compound & space group & system & experimental value & method & result \\
\hline
NiSO₄ & Cmcm & - & density = 4.01 g/cm³ (orthorhombic (I), X-ray density, X-ray diffraction) & r2SCAN+rVV10 & crystallographic density D_x 4.10 g/cc; cohesive energy of the solid 4.69 eV atom⁻¹ \\
Al₃V₃NbHf₂ & R3̄m & - & - & r²SCAN & crystallographic density D_x 7.73 g/cc; cohesive energy of the solid 5.16 eV atom⁻¹; density of states at the Fermi level 1.06 per eV per atom \\
zinc blende CuI & - & - & density = 5.63 g/cm³ (298 K), cohesive energy = 123 kcal/mol & r2SCAN+rVV10 & crystallographic density D_x 5.91 g/cc; cohesive energy of the solid 2.96 eV atom⁻¹ \\
PdCl₂ & Cm & - & PdCl2 (phase not stated): cohesive energy = 2.83 eV per atom (heats of formation); PdCl2 (rhombic, Pnnm): density = 4 g/cm³ & r2SCAN+rVV10 & crystallographic density D_x 4.43 g/cc; energy relative to competing phases 77 meV per atom; cohesive energy of the solid 2.99 eV atom⁻¹ \\
BiAsO₄ & C2/c & - & BiAsO4 (rooseveltite, monazite type, P21/c): density = 6.86 g/cm³ & r²SCAN & crystallographic density D_x 8.48 g/cc; energy relative to competing phases 144 meV per atom; cohesive energy of the solid 4.04 eV atom⁻¹ \\
CeNaCs₂F₆ & Fm3̄m & - & - & r2SCAN+U & crystallographic density D_x 4.62 g/cc \\
EuH₂B₂O₃ & P2₁ & - & - & r²SCAN & crystallographic density D_x 4.92 g/cc; energy relative to competing phases 90 meV per atom; cohesive energy of the solid 5.41 eV atom⁻¹ \\
CuH2F4 & P21/c & - & - & r2SCAN+rVV10 & crystallographic density D_x 3.59 g/cc; energy relative to competing phases 33 meV per atom; cohesive energy of the solid 3.49 eV atom⁻¹ \\
Be₂Mn₂CsAs₃ & P4mm & - & - & r2SCAN+rVV10 & crystallographic density D_x 4.86 g/cc; energy relative to competing phases 39 meV per atom; cohesive energy of the solid 3.52 eV atom⁻¹ \\
PbNi₆Y₁₂ & Im3̄ & - & - & r²SCAN & crystallographic density D_x 5.82 g/cc; energy relative to competing phases -17 meV per atom; cohesive energy of the solid 4.59 eV atom⁻¹; density of states at the Fermi level 0.85 per eV per atom \\
Cu₂ScLuSi₂ & P6̄m2 & - & - & r²SCAN & crystallographic density D_x 6.85 g/cc; energy relative to competing phases 29 meV per atom; cohesive energy of the solid 4.91 eV atom⁻¹; density of states at the Fermi level 0.41 per eV per atom \\
NbTa₄Ge₃B & P3̄1m & no spin & - & GGA-PBE & crystallographic density D_x 12.51 g/cc; cohesive energy of the solid 6.81 eV atom⁻¹; density of states at the Fermi level 0.49 per eV per atom \\
PbMn₂O₆C & P1̄ & - & - & r2SCAN+rVV10 & crystallographic density D_x 6.26 g/cc; energy relative to competing phases 67 meV per atom; cohesive energy of the solid 5.24 eV atom⁻¹ \\
NaK₂Se₂Br & P6₃/mmc & - & - & r2SCAN+rVV10 & crystallographic density D_x 2.96 g/cc; energy relative to competing phases 29 meV per atom; cohesive energy of the solid 2.99 eV atom⁻¹ \\
Ta₄CeB₅ & Cmmm & - & - & GGA-PBE & crystallographic density D_x 11.85 g/cc; energy relative to competing phases 16 meV per atom; cohesive energy of the solid 7.54 eV atom⁻¹; density of states at the Fermi level 0.37 per eV per atom \\
ScRb₃Br₆ & Fm3̄m & - & - & r2SCAN+rVV10 & crystallographic density D_x 3.37 g/cc; cohesive energy of the solid 3.50 eV atom⁻¹ \\